Relaxed structures from a DFT study of interstitial O at the coincidence interface of Al-terminated θ-CuAl2(001) with Ta-terminated WC-type TaN(0001)

They can include metastable forms and reference structures, such as a clean host or a free molecule. Learned potentials proposed many of the starting structures, and made any amorphous part.

A slab (Al62Cu31N45OTa60), relaxed in r2SCAN with the first 48 atoms held:
199
Lattice="6.0007 6.0007 0 -12.0015 6.0007 0 0 0 35.52" pbc="T T F"
N 1.68 2.054 13.746
N -9.531 5.256 13.701
N -1.928 5.659 13.749
N 5.671 6.046 13.747
N -4.745 6.469 13.737
N -7.523 7.259 13.728
N -5.535 9.249 13.729
N -1.137 2.862 13.8
N -3.934 3.651 13.75
N 3.668 4.057 13.757
N -6.737 4.447 13.77
N 0.883 4.844 13.791
N 2.879 6.842 13.792
N 0.071 7.654 13.776
N -2.721 8.462 13.771
Ta -2.366 4.076 15.233
Ta -5.137 4.861 15.187
Ta -7.973 5.676 15.172
Ta -0.339 6.023 15.22
Ta -10.721 6.429 15.155
Ta -3.154 6.846 15.186
Ta 1.687 8.048 15.224
Ta -8.712 8.436 15.191
Ta -3.969 9.682 15.174
Ta -6.727 10.421 15.196
Ta -1.525 1.22 15.271
Ta 0.488 3.234 15.269
Ta 2.478 5.23 15.32
Ta -5.948 7.657 15.251
Ta -1.124 8.832 15.311
Cu -6.841 4.748 17.242
Cu -3.059 8.53 17.239
Cu -9.945 7.494 17.337
Cu -5.804 11.642 17.342
Cu -2.603 2.602 17.419
Cu -0.912 4.29 17.423
Al -4.739 3.614 17.632
Al -9.335 5.018 17.601
Al -1.927 6.425 17.613
Al -4.758 6.456 17.589
Al 0.818 6.852 17.598
Al -8.035 9.699 17.561
Al -7.471 7.071 17.698
Al -5.394 9.16 17.7
Al -0.283 1.967 17.804
Al 1.44 4.119 17.8
Al 3.557 6.237 17.795
Al -1.16 8.836 18.72
Ta -1.534 1.257 6.513
Ta 0.467 3.257 6.513
Ta -2.331 4.054 6.514
Ta -5.13 4.853 6.507
Ta 2.467 5.257 6.514
Ta -7.932 5.655 6.5
Ta -0.33 6.055 6.515
Ta -10.735 6.457 6.503
Ta -3.13 6.854 6.507
Ta -5.932 7.655 6.5
Ta 1.669 8.055 6.515
Ta -8.734 8.458 6.504
Ta -1.129 8.854 6.508
Ta -3.931 9.655 6.5
Ta -6.734 10.458 6.504
N 1.665 2.059 7.98
N -1.133 2.856 7.989
N -3.932 3.654 7.987
N 3.665 4.058 7.981
N -6.732 4.454 7.979
N 0.868 4.856 7.99
N -9.534 5.257 7.973
N -1.931 5.655 7.987
N 5.665 6.058 7.98
N -4.732 6.455 7.978
N 2.867 6.856 7.99
N -7.534 7.257 7.973
N 0.069 7.655 7.988
N -2.731 8.455 7.979
N -5.534 9.258 7.973
Ta -1.528 1.251 9.416
Ta 0.472 3.252 9.415
Ta -2.326 4.049 9.414
Ta -5.126 4.849 9.405
Ta 2.473 5.251 9.417
Ta -7.927 5.65 9.396
Ta -0.326 6.05 9.416
Ta -10.729 6.452 9.399
Ta -3.125 6.85 9.405
Ta -5.927 7.65 9.397
Ta 1.674 8.05 9.416
Ta -8.729 8.452 9.401
Ta -1.125 8.849 9.409
Ta -3.927 9.65 9.396
Ta -6.729 10.452 9.401
N -9.531 5.253 10.846
N 1.668 2.058 10.859
N -1.13 2.853 10.879
N -3.93 3.651 10.87
N 3.667 4.057 10.863
N -6.73 4.449 10.861
N 0.871 4.853 10.88
N -1.928 5.653 10.87
N 5.666 6.056 10.86
N -4.731 6.454 10.858
N 2.871 6.853 10.88
N -7.53 7.255 10.851
N 0.07 7.653 10.875
N -2.726 8.454 10.861
N -5.531 9.254 10.851
Ta -1.529 1.252 12.337
Ta 0.471 3.251 12.336
Ta -2.327 4.05 12.325
Ta -5.129 4.849 12.31
Ta 2.473 5.251 12.34
Ta -7.926 5.649 12.295
Ta -0.324 6.051 12.329
Ta -10.73 6.453 12.293
Ta -3.126 6.852 12.31
Ta -5.928 7.652 12.303
Ta 1.673 8.048 12.329
Ta -8.728 8.453 12.305
Ta -1.126 8.85 12.333
Ta -3.925 9.65 12.295
Ta -6.73 10.452 12.306
Cu -9.148 8.405 19.316
Cu -6.736 10.838 19.298
Cu -3.779 1.968 19.35
Cu -6.327 5.262 19.448
Cu -0.308 5.45 19.376
Cu -3.545 8.012 19.463
Al -2.294 3.965 19.84
Al -10.623 6.306 19.888
Al -1.509 1.163 20.358
Al 0.524 3.187 20.401
Al -5.46 9.16 20.633
Al -2.669 10.33 20.633
Al -5.527 3.136 20.727
Al 3.38 4.31 20.684
Al -4.239 5.958 20.663
Al -7.387 7.208 20.655
Al 1.525 6.15 20.783
Al -1.471 7.198 20.781
Cu -9.517 8.088 21.628
Cu -6.415 11.254 21.61
Cu -3.438 2.233 21.72
Cu -0.547 5.129 21.767
Cu -6.492 5.178 21.827
Cu -3.506 8.157 21.859
Al 0.437 1.28 22.788
Al -7.441 9.161 22.816
Al 1.544 4.203 22.894
Al -4.393 4.255 22.852
Al 3.477 6.184 22.877
Al -1.449 3.186 23.013
Al -8.568 6.059 22.958
Al -5.547 7.239 23.011
Al -1.483 9.108 22.997
Al -4.493 10.177 23.048
Al -2.53 6.117 23.074
Al 0.422 7.179 23.067
Cu -9.476 8.15 24.024
Cu -6.53 11.282 24.007
Cu -3.523 2.249 24.096
Cu -6.37 5.105 24.217
Cu -0.44 5.172 24.288
Cu -3.553 8.181 24.327
Cu -5.986 9.021 24.897
Al -10.473 6.142 25.12
Al 0.592 3.076 25.173
Al 3.517 4.173 25.184
Al -1.526 1.207 25.296
Al -7.559 7.09 25.295
Al -2.461 10.225 25.287
Al -4.021 4.656 25.439
Al 0.043 8.732 25.443
Al 1.598 6.102 25.472
Al -1.94 6.735 25.6
Cu -1.683 3.736 25.935
Al -4.872 7.162 26.202
Cu -3.626 2.307 26.398
Cu -6.416 11.218 26.451
Cu -6.405 5.161 26.621
Cu -9.483 8.055 26.576
Cu -4.431 9.649 26.783
Al -6.963 9.029 27.324
Al -0.29 5.083 27.516
Al 2.402 4.337 27.657
Al 0.226 2.295 27.801
Al -10.46 5.97 27.82
Al -2.897 5.533 27.885
Al 4.12 6.443 27.921
Al -8.266 4.144 27.988
Al -1.056 7.629 28.02
Al -5.08 3.615 28.088
Al -7.922 6.757 28.091
Al 1.532 7.005 28.201
Al -2.399 3.003 28.422
O 0.797 3.924 28.433
Al -3.699 8.008 28.561
Al -5.5 6.145 28.861

A slab (Al62Cu31N45OTa60), relaxed in r2SCAN with the first 48 atoms held:
199
Lattice="6.0007 6.0007 0 -12.0015 6.0007 0 0 0 35.52" pbc="T T F"
N 1.68 2.054 13.746
N -9.531 5.256 13.701
N -1.928 5.659 13.749
N 5.671 6.046 13.747
N -4.745 6.469 13.737
N -7.523 7.259 13.728
N -5.535 9.249 13.729
N -1.137 2.862 13.8
N -3.934 3.651 13.75
N 3.668 4.057 13.757
N -6.737 4.447 13.77
N 0.883 4.844 13.791
N 2.879 6.842 13.792
N 0.071 7.654 13.776
N -2.721 8.462 13.771
Ta -2.366 4.076 15.233
Ta -5.137 4.861 15.187
Ta -7.973 5.676 15.172
Ta -0.339 6.023 15.22
Ta -10.721 6.429 15.155
Ta -3.154 6.846 15.186
Ta 1.687 8.048 15.224
Ta -8.712 8.436 15.191
Ta -3.969 9.682 15.174
Ta -6.727 10.421 15.196
Ta -1.525 1.22 15.271
Ta 0.488 3.234 15.269
Ta 2.478 5.23 15.32
Ta -5.948 7.657 15.251
Ta -1.124 8.832 15.311
Cu -6.841 4.748 17.242
Cu -3.059 8.53 17.239
Cu -9.945 7.494 17.337
Cu -5.804 11.642 17.342
Cu -2.603 2.602 17.419
Cu -0.912 4.29 17.423
Al -4.739 3.614 17.632
Al -9.335 5.018 17.601
Al -1.927 6.425 17.613
Al -4.758 6.456 17.589
Al 0.818 6.852 17.598
Al -8.035 9.699 17.561
Al -7.471 7.071 17.698
Al -5.394 9.16 17.7
Al -0.283 1.967 17.804
Al 1.44 4.119 17.8
Al 3.557 6.237 17.795
Al -1.16 8.836 18.72
Ta -1.534 1.257 6.514
Ta 0.467 3.257 6.513
Ta -2.331 4.054 6.514
Ta -5.13 4.853 6.507
Ta 2.467 5.257 6.514
Ta -7.932 5.655 6.5
Ta -0.331 6.055 6.515
Ta -10.735 6.458 6.503
Ta -3.13 6.854 6.507
Ta -5.932 7.655 6.5
Ta 1.669 8.055 6.515
Ta -8.734 8.458 6.504
Ta -1.129 8.854 6.508
Ta -3.931 9.655 6.5
Ta -6.734 10.458 6.504
N 1.665 2.059 7.98
N -1.133 2.856 7.989
N -3.932 3.654 7.987
N 3.665 4.059 7.981
N -6.732 4.454 7.979
N 0.868 4.856 7.99
N -9.534 5.257 7.973
N -1.931 5.655 7.987
N 5.665 6.059 7.98
N -4.732 6.455 7.978
N 2.868 6.856 7.99
N -7.534 7.257 7.973
N 0.069 7.655 7.988
N -2.731 8.455 7.979
N -5.534 9.258 7.974
Ta -1.528 1.251 9.416
Ta 0.472 3.252 9.416
Ta -2.326 4.05 9.414
Ta -5.126 4.849 9.405
Ta 2.473 5.251 9.417
Ta -7.927 5.65 9.396
Ta -0.326 6.05 9.416
Ta -10.729 6.452 9.399
Ta -3.125 6.85 9.405
Ta -5.927 7.651 9.397
Ta 1.674 8.05 9.416
Ta -8.729 8.452 9.401
Ta -1.125 8.849 9.409
Ta -3.926 9.65 9.396
Ta -6.729 10.452 9.401
N -9.531 5.253 10.846
N 1.668 2.058 10.859
N -1.13 2.853 10.879
N -3.93 3.651 10.87
N 3.667 4.057 10.863
N -6.73 4.449 10.861
N 0.871 4.853 10.88
N -1.928 5.653 10.87
N 5.666 6.056 10.86
N -4.731 6.454 10.858
N 2.871 6.853 10.88
N -7.53 7.255 10.851
N 0.07 7.653 10.875
N -2.726 8.454 10.862
N -5.532 9.254 10.851
Ta -1.528 1.252 12.337
Ta 0.471 3.251 12.336
Ta -2.327 4.05 12.325
Ta -5.129 4.849 12.31
Ta 2.473 5.251 12.34
Ta -7.926 5.649 12.295
Ta -0.324 6.051 12.329
Ta -10.731 6.453 12.293
Ta -3.126 6.852 12.311
Ta -5.928 7.652 12.303
Ta 1.673 8.048 12.33
Ta -8.728 8.453 12.305
Ta -1.126 8.85 12.333
Ta -3.925 9.65 12.295
Ta -6.73 10.452 12.305
Cu -3.809 2.007 19.319
Cu -0.333 5.452 19.344
Cu -9.164 8.367 19.338
Cu -6.704 10.827 19.307
Cu -6.365 5.248 19.496
Cu -3.553 7.983 19.459
Al -2.256 3.92 19.844
Al -10.596 6.264 19.922
Al -1.48 1.135 20.342
Al 0.537 3.16 20.387
Al 1.589 6.083 20.622
Al -5.47 9.121 20.65
Al -8.647 4.327 20.656
Al 3.413 4.259 20.672
Al -4.286 5.947 20.717
Al -7.423 7.172 20.71
Al -1.453 7.219 20.739
Al -5.538 3.18 20.759
Cu -3.431 2.23 21.638
Cu -6.411 11.202 21.644
Cu -0.52 5.122 21.704
Cu -9.532 8.074 21.692
Cu -3.476 8.193 21.845
Cu -6.519 5.162 21.945
Al 0.398 1.234 22.803
Al 3.476 6.129 22.787
Al 0.499 7.172 22.801
Al -7.525 9.13 22.838
Al -1.46 3.175 22.908
Al 1.515 4.156 22.872
Al -2.534 6.111 22.901
Al -4.429 4.256 23.016
Al -8.575 6.069 23.032
Al -5.545 7.233 22.965
Al -1.434 9.114 23.095
Al -4.5 10.128 23.102
Cu -3.513 2.196 23.989
Cu -9.563 8.133 24.147
Cu -6.567 11.181 24.078
Cu -0.491 5.245 24.225
Cu -3.486 8.126 24.291
Cu -6.387 5.173 24.427
Cu -6.17 8.826 24.8
Al -1.487 1.173 25.11
Al 1.81 5.785 25.115
Al -10.458 6.073 25.08
Al 0.478 3.15 25.224
Al 0.001 7.806 25.312
Cu -1.993 3.627 25.541
Al -2.372 6.253 25.527
Al -7.752 7.04 25.54
Al 3.657 3.891 25.558
Al -1.983 9.687 25.85
Al -4.457 4.197 25.875
Al -4.916 7.054 26.003
Cu -4.364 9.745 26.011
Cu -3.669 1.871 26.275
Cu -6.364 11.342 26.599
Cu -9.848 7.905 26.779
Cu -6.469 5.357 26.895
Al -0.706 4.994 27.235
Al -6.384 9.018 27.42
Al 3.541 6.074 27.504
Al -0.284 1.878 27.552
Al 1.729 4.169 27.633
Al -10.134 5.448 27.743
Al -1.29 7.73 27.776
Al -3.267 5.83 28.02
Al -2.643 3.121 28.135
Al -8.106 7.073 28.277
Al 1.211 7.212 28.284
Al -3.763 8.621 28.275
Al -5.221 4.077 28.799
Al -7.792 4.391 28.818
Al -5.644 6.778 28.957
O -4.117 2.684 29.202

A slab (Al62Cu31N45OTa60), relaxed in r2SCAN with the first 48 atoms held:
199
Lattice="6.0007 6.0007 0 -12.0015 6.0007 0 0 0 35.52" pbc="T T F"
N 1.68 2.054 13.746
N -9.531 5.256 13.701
N -1.928 5.659 13.749
N 5.671 6.046 13.747
N -4.745 6.469 13.737
N -7.523 7.259 13.728
N -5.535 9.249 13.729
N -1.137 2.862 13.8
N -3.934 3.651 13.75
N 3.668 4.057 13.757
N -6.737 4.447 13.77
N 0.883 4.844 13.791
N 2.879 6.842 13.792
N 0.071 7.654 13.776
N -2.721 8.462 13.771
Ta -2.366 4.076 15.233
Ta -5.137 4.861 15.187
Ta -7.973 5.676 15.172
Ta -0.339 6.023 15.22
Ta -10.721 6.429 15.155
Ta -3.154 6.846 15.186
Ta 1.687 8.048 15.224
Ta -8.712 8.436 15.191
Ta -3.969 9.682 15.174
Ta -6.727 10.421 15.196
Ta -1.525 1.22 15.271
Ta 0.488 3.234 15.269
Ta 2.478 5.23 15.32
Ta -5.948 7.657 15.251
Ta -1.124 8.832 15.311
Cu -6.841 4.748 17.242
Cu -3.059 8.53 17.239
Cu -9.945 7.494 17.337
Cu -5.804 11.642 17.342
Cu -2.603 2.602 17.419
Cu -0.912 4.29 17.423
Al -4.739 3.614 17.632
Al -9.335 5.018 17.601
Al -1.927 6.425 17.613
Al -4.758 6.456 17.589
Al 0.818 6.852 17.598
Al -8.035 9.699 17.561
Al -7.471 7.071 17.698
Al -5.394 9.16 17.7
Al -0.283 1.967 17.804
Al 1.44 4.119 17.8
Al 3.557 6.237 17.795
Al -1.16 8.836 18.72
Ta -1.534 1.257 6.513
Ta 0.467 3.257 6.513
Ta -2.331 4.054 6.514
Ta -5.13 4.853 6.507
Ta 2.467 5.257 6.514
Ta -7.932 5.655 6.5
Ta -0.331 6.055 6.515
Ta -10.735 6.458 6.503
Ta -3.13 6.854 6.507
Ta -5.932 7.655 6.5
Ta 1.67 8.055 6.515
Ta -8.734 8.458 6.504
Ta -1.129 8.854 6.508
Ta -3.931 9.655 6.5
Ta -6.734 10.458 6.504
N 1.665 2.059 7.98
N -1.133 2.856 7.989
N -3.932 3.654 7.987
N 3.666 4.059 7.981
N -6.732 4.454 7.979
N 0.868 4.857 7.99
N -9.534 5.257 7.973
N -1.931 5.655 7.987
N 5.665 6.059 7.98
N -4.732 6.455 7.978
N 2.868 6.856 7.99
N -7.534 7.257 7.973
N 0.069 7.655 7.988
N -2.731 8.455 7.979
N -5.534 9.258 7.973
Ta -1.528 1.251 9.416
Ta 0.472 3.252 9.415
Ta -2.326 4.05 9.414
Ta -5.126 4.849 9.405
Ta 2.473 5.251 9.417
Ta -7.927 5.65 9.396
Ta -0.326 6.05 9.416
Ta -10.729 6.452 9.399
Ta -3.125 6.85 9.405
Ta -5.927 7.651 9.397
Ta 1.674 8.05 9.416
Ta -8.729 8.452 9.401
Ta -1.125 8.849 9.409
Ta -3.926 9.65 9.396
Ta -6.729 10.452 9.401
N -9.531 5.253 10.846
N 1.668 2.058 10.859
N -1.13 2.853 10.879
N -3.93 3.651 10.87
N 3.667 4.057 10.863
N -6.73 4.449 10.861
N 0.871 4.853 10.88
N -1.928 5.653 10.87
N 5.666 6.056 10.86
N -4.731 6.454 10.858
N 2.871 6.853 10.88
N -7.53 7.255 10.851
N 0.07 7.653 10.875
N -2.726 8.454 10.861
N -5.531 9.254 10.851
Ta -1.529 1.252 12.337
Ta 0.471 3.251 12.336
Ta -2.327 4.05 12.325
Ta -5.129 4.849 12.31
Ta 2.473 5.251 12.34
Ta -7.926 5.649 12.295
Ta -0.324 6.051 12.329
Ta -10.73 6.453 12.293
Ta -3.126 6.852 12.31
Ta -5.928 7.652 12.303
Ta 1.673 8.048 12.329
Ta -8.728 8.453 12.305
Ta -1.126 8.85 12.333
Ta -3.925 9.65 12.295
Ta -6.73 10.452 12.305
Cu -3.778 1.968 19.349
Cu -9.152 8.398 19.325
Cu -6.74 10.845 19.305
Cu -6.331 5.263 19.448
Cu -0.3 5.446 19.368
Cu -3.558 8 19.45
Al -2.288 3.959 19.83
Al -10.637 6.308 19.88
Al -1.513 1.155 20.37
Al 0.526 3.178 20.411
Al -5.468 9.161 20.631
Al -2.682 10.338 20.628
Al -5.531 3.132 20.721
Al 3.385 4.293 20.701
Al -4.24 5.947 20.658
Al -7.396 7.205 20.666
Al 1.54 6.131 20.77
Al -1.471 7.198 20.757
Cu -6.422 11.24 21.63
Cu -3.453 2.219 21.719
Cu -0.544 5.128 21.747
Cu -9.521 8.084 21.652
Cu -6.509 5.173 21.82
Cu -3.512 8.163 21.835
Al 0.44 1.259 22.811
Al -4.404 4.252 22.846
Al -7.454 9.139 22.838
Al 1.523 4.175 22.927
Al 3.47 6.18 22.893
Al -1.442 3.161 22.967
Al -8.583 6.063 22.977
Al -2.539 6.117 23.004
Al -5.551 7.225 23.002
Al 0.427 7.197 23.031
Al -1.508 9.108 22.983
Al -4.496 10.179 23.056
Cu -6.536 11.268 24.031
Cu -3.525 2.267 24.102
Cu -9.51 8.143 24.074
Cu -6.382 5.072 24.209
Cu -0.457 5.182 24.239
Cu -3.562 8.167 24.303
Cu -5.966 9.005 24.887
Al 3.549 4.126 25.217
Al -10.525 6.189 25.246
Al -1.475 1.219 25.287
Al 0.573 3.096 25.295
Al -7.554 7.085 25.289
Al -2.512 10.253 25.265
Al 1.621 6.052 25.356
Al -4.171 4.578 25.488
Al -0.049 8.63 25.454
Cu -1.869 3.693 25.604
Al -2.061 6.634 25.558
Al -4.878 7.153 26.206
Cu -3.669 2.188 26.44
Cu -6.439 11.203 26.475
Cu -6.423 5.133 26.61
Cu -9.445 8.054 26.643
Cu -4.449 9.663 26.807
Al -0.428 4.962 27.187
Al -6.912 9.018 27.34
Al 2.158 4.286 27.553
Al 3.912 6.396 27.8
Al -3.005 5.547 27.885
Al -10.408 5.865 28
Al -1.174 7.578 27.954
Al -2.25 10.105 27.981
Al 0.315 2.303 28.124
Al -5.077 3.519 28.097
Al -7.857 6.719 28.056
Al 1.312 6.788 28.115
Al -2.206 3.077 28.199
Al -3.788 8.019 28.602
Al -5.505 6.035 28.91
O 0.727 0.913 29.063

A slab (Al62Cu31N45OTa60), relaxed in r2SCAN with the first 48 atoms held:
199
Lattice="6.0007 6.0007 0 -12.0015 6.0007 0 0 0 35.52" pbc="T T F"
N 1.68 2.054 13.746
N -9.531 5.256 13.701
N -1.928 5.659 13.749
N 5.671 6.046 13.747
N -4.745 6.469 13.737
N -7.523 7.259 13.728
N -5.535 9.249 13.729
N -1.137 2.862 13.8
N -3.934 3.651 13.75
N 3.668 4.057 13.757
N -6.737 4.447 13.77
N 0.883 4.844 13.791
N 2.879 6.842 13.792
N 0.071 7.654 13.776
N -2.721 8.462 13.771
Ta -2.366 4.076 15.233
Ta -5.137 4.861 15.187
Ta -7.973 5.676 15.172
Ta -0.339 6.023 15.22
Ta -10.721 6.429 15.155
Ta -3.154 6.846 15.186
Ta 1.687 8.048 15.224
Ta -8.712 8.436 15.191
Ta -3.969 9.682 15.174
Ta -6.727 10.421 15.196
Ta -1.525 1.22 15.271
Ta 0.488 3.234 15.269
Ta 2.478 5.23 15.32
Ta -5.948 7.657 15.251
Ta -1.124 8.832 15.311
Cu -6.841 4.748 17.242
Cu -3.059 8.53 17.239
Cu -9.945 7.494 17.337
Cu -5.804 11.642 17.342
Cu -2.603 2.602 17.419
Cu -0.912 4.29 17.423
Al -4.739 3.614 17.632
Al -9.335 5.018 17.601
Al -1.927 6.425 17.613
Al -4.758 6.456 17.589
Al 0.818 6.852 17.598
Al -8.035 9.699 17.561
Al -7.471 7.071 17.698
Al -5.394 9.16 17.7
Al -0.283 1.967 17.804
Al 1.44 4.119 17.8
Al 3.557 6.237 17.795
Al -1.16 8.836 18.72
Ta -8.791 8.082 5.1
O -6.964 8.898 5.195
Ta -1.526 1.244 6.532
Ta 0.561 3.17 6.521
Ta -2.33 4.048 6.504
Ta -5.17 4.872 6.514
Ta 2.502 5.191 6.548
Ta -7.969 5.755 6.537
Ta -0.314 6.029 6.513
Ta -10.723 6.511 6.521
Ta -3.143 6.859 6.511
Ta -6 7.62 6.489
Ta 1.671 8.052 6.511
Ta -1.133 8.87 6.514
Ta -3.912 9.662 6.51
Ta -6.854 10.465 6.489
N -1.137 2.859 7.979
N -3.932 3.65 7.974
N 3.675 4.131 8.046
N -6.72 4.437 7.991
N 0.87 4.851 8.005
N -9.536 5.265 7.996
N -1.928 5.653 7.977
N 5.648 6.061 7.982
N -4.725 6.449 7.978
N 2.857 6.862 7.985
N -7.473 7.21 8.044
N 0.066 7.65 7.979
N -2.739 8.461 7.975
N -5.543 9.254 7.978
N 1.599 2.049 8.053
Ta -8.73 8.455 9.33
Ta -1.537 1.258 9.421
Ta 0.465 3.249 9.418
Ta -2.325 4.049 9.409
Ta -5.122 4.842 9.408
Ta 2.475 5.258 9.425
Ta -7.92 5.646 9.408
Ta -0.326 6.048 9.415
Ta -10.74 6.459 9.405
Ta -3.124 6.848 9.406
Ta -5.919 7.645 9.402
Ta 1.672 8.05 9.413
Ta -1.124 8.847 9.413
Ta -3.932 9.653 9.399
Ta -6.734 10.463 9.402
N -7.53 7.257 10.85
N 1.67 2.061 10.855
N -1.135 2.857 10.883
N -3.93 3.65 10.87
N 3.666 4.054 10.859
N -6.727 4.445 10.867
N 0.867 4.856 10.89
N -9.533 5.253 10.859
N -1.929 5.652 10.87
N 5.661 6.06 10.868
N -4.727 6.452 10.863
N 2.867 6.858 10.886
N 0.07 7.653 10.876
N -2.726 8.452 10.865
N -5.529 9.254 10.86
Ta -1.53 1.253 12.338
Ta 0.472 3.252 12.335
Ta -2.327 4.05 12.324
Ta -5.128 4.848 12.312
Ta 2.472 5.25 12.339
Ta -7.926 5.65 12.295
Ta -0.324 6.051 12.329
Ta -10.731 6.455 12.293
Ta -3.126 6.852 12.311
Ta -5.929 7.652 12.302
Ta 1.672 8.048 12.329
Ta -8.728 8.454 12.287
Ta -1.126 8.85 12.334
Ta -3.926 9.651 12.297
Ta -6.731 10.452 12.304
Cu -3.775 1.975 19.35
Cu -9.137 8.394 19.315
Cu -6.729 10.839 19.3
Cu -0.327 5.45 19.369
Cu -6.329 5.249 19.454
Cu -3.548 7.995 19.46
Al -2.287 3.949 19.863
Al -10.619 6.296 19.884
Al -1.505 1.151 20.372
Al 0.531 3.177 20.394
Al -5.464 9.15 20.634
Al -2.679 10.322 20.625
Al -5.531 3.125 20.73
Al 3.386 4.3 20.679
Al -4.253 5.952 20.675
Al 1.531 6.126 20.741
Al -7.388 7.195 20.662
Al -1.467 7.207 20.773
Cu -9.509 8.086 21.63
Cu -6.419 11.228 21.624
Cu -3.459 2.193 21.726
Cu -0.546 5.127 21.749
Cu -6.509 5.162 21.831
Cu -3.512 8.155 21.858
Al 0.437 1.266 22.756
Al -7.437 9.153 22.831
Al -1.461 3.149 22.941
Al -4.392 4.233 22.853
Al 1.534 4.176 22.883
Al 3.474 6.148 22.883
Al -8.572 6.061 22.959
Al -2.543 6.115 23.015
Al -5.554 7.219 23.009
Al 0.432 7.176 23.022
Al -1.508 9.098 22.997
Al -4.494 10.151 23.065
Cu -9.463 8.164 24.044
Cu -6.52 11.249 24.039
Cu -3.538 2.23 24.117
Cu -6.39 5.058 24.217
Cu -0.474 5.157 24.246
Cu -3.564 8.157 24.358
Cu -5.966 8.978 24.914
Al -10.5 6.213 25.078
Al -1.46 1.193 25.235
Al 0.568 3.065 25.163
Al 3.611 4.106 25.27
Al 1.653 5.986 25.32
Al -7.56 7.043 25.3
Al -2.541 10.268 25.31
Al -4.234 4.448 25.515
Al -0.138 8.519 25.479
Cu -1.933 3.652 25.573
Al -2.159 6.532 25.611
Al -4.937 7.016 26.201
Cu -3.665 2.074 26.479
Cu -6.419 5.04 26.606
Cu -6.269 11.203 26.555
Cu -9.387 7.944 26.698
Cu -4.363 9.362 26.814
Al -0.417 4.899 27.026
Al -6.915 8.995 27.361
Al 0.212 1.706 27.479
Al 2.032 4.105 27.508
Al 3.816 6.142 27.648
Al -10.088 5.642 27.672
Al -2.979 5.274 27.912
Al -1.168 7.347 28.023
Al -2.091 9.869 27.998
Al -5.137 3.324 28.086
Al -7.719 6.636 28.127
Al 1.302 6.617 28.128
Al -2.044 2.863 28.166
Al -3.745 7.769 28.597
Al -5.456 5.761 28.987
